formula, symmetry, system, method, remark, result
BaO6PPd, P312, -, HSE06, "doubtful: the average over energy may be far from the value at the Fermi level itself, and can even change the other way", density of states within about 0.2 eV of the Fermi energy 0.441 states/eV per atom
Fe3PdPt2, P3m1, -, r2SCAN+rVV10, -, calculated band-gap energy 0.00 eV
ordered Zr0.75Ti0.25S2, R-3m, -, r2SCAN+D3(BJ), -, V/N 22.4 Å^3/atom
Cu4GaMg3, I4/mmm, -, r2SCAN, -, B0 87 GPa
Al2LaO6Sc, P-3m1, -, r2SCAN, doubtful: it includes the strain energy of another functional's geometry, heat of formation -3.42 eV atom⁻¹
Cd2PtSr, Cmcm, -, LDA, doubtful: it includes the strain energy of another functional's geometry, heat of formation -0.53 eV atom⁻¹
BaBr6Ge, Fm-3m, -, HSE12, -, calculated direct band gap 2.172 eV
Cu4P3Se4, P-1, -, PBEsol, -, hole effective mass mh* harmonically averaged over directions 0.865 m_e
GeO6V2, C2/m, FM, MS-B86bl, doubtful: it includes the strain energy of another functional's geometry, heat of formation -1.98 eV atom⁻¹
Ga2NY6, Fm-3m, -, r2SCAN, -, crystal density 5.289 g/cc; ⟨dNN⟩ 2.565 Å; a 9.520 Å; average Y-site bond length (first coordination sphere) 2.337 Å
ordered AsSbSe1.5Te1.5, Pm, -, PBEsol, -, V/N 26.2 Å^3/atom
Ca2PdAu3In2, P3m1, +2% biaxial strain in the (0001) plane, r2SCAN, -, out-of-plane strain ε⊥ for the (0001) orientation -1.727 %
CLiN, Pmmn, -, PBEsol, -, polycrystalline shear modulus in the Voigt-Reuss-Hill approximation 19.46 GPa; E_VRH 48.81 GPa; vL (polycrystal) 6.081 km s⁻¹; Debye temperature derived from elastic moduli 512.5 K
F6MoV, R-3, -, PBEsol, -, V/N 13.2 Å^3/atom
HfNO2Sc, I212121, "biaxial ε∥ = +1%, (001) plane", HSE06, -, a 5.413 Å; unit-cell parameter b 5.727 Å; unit cell dimension c 7.925 Å; crystal density 7.285 g/cc; ⟨dNN⟩ 2.078 Å; shortest Hf nearest-neighbour distance 2.046 Å
AlTi3, P63/mmc, sheared by +3.6% between the [1-100] and [0001] axes, r2SCAN, -, energy relative to the unstrained structure 4.567 meV per atom; τ 2.453 GPa